compound & symmetry & system & method & remark & result \\
\hline
WSTe & R3m, #160 & freestanding sheet, 2-layer stack & r2SCAN+D3(BJ)-ATM & doubtful: the gap is so narrow that the bands may be crossed or inverted & computed smallest direct gap 0.433 eV \\
AlGaO$_3$ (aluminum gallium oxide) & R3c, #161 & neutral aluminum on the gallium site (Al$_\text{Ga}$), relative to the pure elements, supercell of 40 atoms & GGA-PBE & doubtful: it includes the strain energy of another functional's geometry & defect formation energy -3.11 eV \\